Task: estimate the optB88-vdW//r2SCAN+rVV10 result for an inhibitor layer of 1,3-dimethylimidazol-2-ylidene (bound by IMe → IMe*) on OH-terminated amorphous Al2O3 (7.2 OH nm⁻²) (1.11 nm² of surface per supercell) (remark: r2SCAN+rVV10 missed its lab check on layers' densities and losses; one more molecule would fit; one patch of a glass that a learned potential made; the slab has a lower form).
Answer: reaction energy per added molecule (from 0 to 0.9 per nm²) -1.99 eV and reaction energy per added molecule (from 0.9 to 1.8 per nm²) -0.86 eV

Task: estimate the rev-vdW-DF2//r2SCAN+rVV10 result for an inhibitor layer of butanoic acid (bound by nPrCOOH + OH* → C4H7O2* + H2O) on OH-terminated amorphous SiO2 (4.1 OH nm⁻²) (1.45 nm² of surface per supercell) (remark: r2SCAN+rVV10 missed its lab check on layers' densities and losses; one patch of a glass that a learned potential made; the slab has a lower form).
Answer: reaction energy per added molecule (from 0 to 0.7 per nm²) -0.31 eV, reaction energy per added molecule (from 0.7 to 1.4 per nm²) 0.03 eV, reaction energy per added molecule (from 1.4 to 2.1 per nm²) 0.19 eV, reaction energy per added molecule (from 2.1 to 2.8 per nm²) -0.04 eV, reaction energy per added molecule (from 2.8 to 3.4 per nm²) 0.19 eV and reaction energy per added molecule (from 3.4 to 4.1 per nm²) 0.52 eV

Q: What does rev-vdW-DF2 give for an ordered monolayer of the carboxylic acid C13H26O2 (R-COOH → RCOO* + H*, R = dodecyl, H* on a surface anion) on bare monoclinic HfO2(001) (remark: not checked against measurements; a small difference, which magnifies errors; at one density or more, includes a rearrangement of the surface)?
A: The reaction energy per added molecule (on going from 2.53 to 3.79 per nm², negative if favourable) is -3.1 eV.

Task: estimate the optB88-vdW//r2SCAN+rVV10 result for an inhibitor layer of octylphosphonic acid (bound by OctPO3H2 → PC8H18O3* + ½ H2) on bare Cu(111) surface (1.48 nm² of surface per supercell) (remark: r2SCAN+rVV10 missed its lab check on layers' densities and losses).
Answer: reaction energy per added molecule (from 0 to 0.7 per nm²) -1.59 eV, reaction energy per added molecule (from 0.7 to 1.3 per nm²) -2.55 eV, reaction energy per added molecule (from 1.3 to 2 per nm²) -1.77 eV, reaction energy per added molecule (from 2 to 2.7 per nm²) -1.87 eV, reaction energy per added molecule (from 2.7 to 3.4 per nm²) -2.31 eV and reaction energy per added molecule (from 3.4 to 4 per nm²) -2.97 eV

Q: What does RPBE//r2SCAN+rVV10 give for an inhibitor layer of butylphosphonic acid (bound by BuPO3H2 → PC4H10O3* + ½ H2) on bare Mo(110) surface (1.54 nm² of surface per supercell) (remark: r2SCAN+rVV10 missed its lab check on layers' densities and losses)?
A: The reaction energy per added molecule (from 0 to 0.7 per nm²) is -1.25 eV, the reaction energy per added molecule (from 0.7 to 1.3 per nm²) is -1.00 eV, the reaction energy per added molecule (from 1.3 to 2 per nm²) is -1.01 eV, the reaction energy per added molecule (from 2 to 2.6 per nm²) is -1.19 eV, the reaction energy per added molecule (from 2.6 to 3.3 per nm²) is -1.11 eV and the reaction energy per added molecule (from 3.3 to 3.9 per nm²) is -1.25 eV.